{"compound": "amorphous-phase InGaZnO₄", "system": "O atom (bonded to 3 In and 1 Zn; 2.78 Å from the defect) at an O vacancy holding one H (charge -1; as H on metal; the missing O was bonded to 3 In; nearest metals In at 1.9 Å, In at 2.0 Å, In at 2.2 Å, Zn at 3.0 Å and In at 3.1 Å)", "method": "LAK on r²SCAN geometries", "remark": "such values missed their lab check; a learned potential made the glass; it may ionize in a larger cell; metals trap two of the electrons, and in HSE06 such forms are almost never as stable as charge +1; the sign means little, as η is near 1", "¹⁷O quadrupole coupling constant (C_Q) [MHz]": 1.69}